Computed values

formula  system  theory  remark  result
interstitial B at the coincidence interface of Si-terminated CoSi2(111) with bcc Ta(110)  1 solute per 1.22 nm², 5:8 surface unit cell match, twist angle 24.7°, Ta strain 0.5% and -1.5%  DFT-PBEsol  the same calculation in r2SCAN missed its lab check; an idealized interface, with no sites tried inside the Ta; it's nearly two separate defects in one place; on the faces it's nearly two separate defects; the conductor would break within itself first  effect of solute on work of separation, per solute atom, Rice-Wang (positive = cohesion-enhancing, negative = embrittling), CoSi<sub>2</sub>-side fracture surface carrying the solute -0.04 eV
Fe-decorated Mo(110)–bcc Ta(110) coincidence interface  1 solute per 0.63 nm², 9:8 surface unit cell match, twist angle 19.5°, Ta strain 1.1% and 1.1%  DFT-r2SCAN  this method missed its lab check; an idealized interface, with no sites tried inside the Ta; an atom of the conductor has entered the other material  Rice-Wang change in work of separation per solute atom, solute on the Ta fracture surface (negative if embrittling) -0.69 eV; change in work of separation per area for cleavage that leaves the solute on tantalum -0.18 J/m^2
W substituting for Cu at the coincidence interface of Al-terminated θ-CuAl2(001) with two sheets of graphene  one solute atom per 1.08 nm², matched at 3:20 surface cells, rotated by 15°, graphene strained by 3.5% and -0.4%  RPBE+D4  the same calculation in r2SCAN missed its lab check; an idealized interface, with no sites tried inside the graphene; its dispersion energy is unsure; its electronic state is unsure  effect of solute on work of separation, per solute atom, Rice-Wang (positive = cohesion-enhancing, negative = embrittling), CuAl<sub>2</sub>-side fracture surface carrying the solute 0.07 eV
Al on the Si site at the Pnma NiSi(010)/Ta-terminated WC-type TaN(0001) coincidence interface  A = 1.42 nm² per solute, coincidence lattice of 5:19 surface meshes, azimuthal rotation 7.4°, TaN strained by 3.5% and -3%  DFT-PBEsol  the same calculation in r2SCAN missed its lab check; an idealized interface, with no sites tried inside the TaN; the conductor would break within itself first  effect of solute on work of separation, per solute atom, Rice-Wang (positive = cohesion-enhancing, negative = embrittling), NiSi-side fracture surface carrying the solute -0.43 eV
Ru(0001)/β-Si<sub>3</sub>N<sub>4</sub>(0001) CSL heterointerface containing Pt  A = 1.58 nm² per solute, coincidence lattice of 25:3 surface meshes, azimuthal rotation 30°, Si<sub>3</sub>N<sub>4</sub> strained by 2.6% and 2.6%  RPBE  the same calculation in r2SCAN missed its lab check; an idealized interface, with no sites tried inside the Si3N4; the fracture surfaces are metastable  Rice-Wang change in work of separation per solute atom, solute on the Ru fracture surface (negative if embrittling) -0.07 eV
interfacial Fe at coincident Cu(111)/Ru(0001)  1 solute per 0.72 nm², 13:12 surface unit cell match, twist angle 16.1°, Ru strain -2.7% and -2.7%  DFT-r2SCAN  this method missed its lab check; an idealized interface, with no sites tried inside the Ru; the conductor would break within itself first  Rice-Wang change in work of separation per solute atom, solute on the Cu fracture surface (negative if embrittling) 0.38 eV; change in work of separation per area for cleavage that leaves the solute on copper 0.08 J/m^2
N at the Σ7 symmetric tilt GB with (321) boundary plane and [-111] rotation axis in fcc Cu  Γ = 1/0.96 atoms/nm²  DFT-PBEsol  only its sign in r2SCAN was checked against measurements  ΔW<sub>sep</sub> per solute atom (Rice-Wang), as-cleaved solute site, negative for embrittlement -0.45 eV
interfacial Si at coincident Rh(111)/Ti(0001)  1 solute per 1.00 nm², 16:13 surface unit cell match, twist angle 13.9°, Ti strain 1.6% and 1.6%  RPBE  the same calculation in r2SCAN missed its lab check; an idealized interface, with no sites tried inside the Ti; a lower structure may exist; the conductor would break within itself first  Rice-Wang change in work of separation per solute atom, solute on the Ti fracture surface (negative if embrittling) 0.95 eV
boron at the coincidence-lattice interface of copper (111) with the oxygen-terminated (0001) face of α-quartz SiO<sub>2</sub>  A = 0.66 nm² per solute, coincidence lattice of 4:1 surface meshes, azimuthal rotation 0°, SiO<sub>2</sub> strained by 2.8% and 2.8%  DFT-PBEsol  the same calculation in r2SCAN missed its lab check; an idealized interface, with no sites tried inside the SiO2; the fracture surfaces are metastable; the conductor would break within itself first; the bare oxygen-rich face may have a lower form  Rice-Wang change in work of separation per solute atom, solute on the Cu fracture surface (negative if embrittling) 1.98 eV
Co on the Ni site at the coincidence interface between NiAl(110) and O-terminated α-quartz SiO<sub>2</sub>(0001)  A = 1.74 nm² per solute, coincidence lattice of 15:8 surface meshes, azimuthal rotation 30°, SiO<sub>2</sub> strained by 2.9% and 0.8%  DFT-PBEsol  the same calculation in r2SCAN missed its lab check; an idealized interface, with no sites tried inside the SiO2; the partner has distorted; the conductor would break within itself first; the fracture surfaces are metastable; the bare oxygen-rich face may have a lower form  effect of solute on work of separation, per solute atom, Rice-Wang (positive = cohesion-enhancing, negative = embrittling), NiAl-side fracture surface carrying the solute -0.13 eV
sigma-9 (221)[1-10] symmetric tilt grain boundary in bcc Mo containing Y  Γ = 1/0.89 atoms/nm²  RPBE  only its sign in r2SCAN was checked against measurements  Rice-Wang embrittlement energy per solute atom, signed negative for embrittlers and positive for cohesion enhancers, solute at its lowest-energy site on either fracture surface -0.91 eV
Cr at the hcp Ru Σ13 (31-40)[0001] symmetric tilt boundary  Γ = 1/0.83 atoms/nm²  DFT-r2SCAN  only its sign was checked against measurements; the host has moments that may be an artifact  Rice-Wang embrittlement energy per solute atom, signed negative for embrittlers and positive for cohesion enhancers, solute at its lowest-energy site on either fracture surface -0.31 eV; change in work of separation per area, solute in the most favourable surface site on either side of the fracture -0.06 J/m^2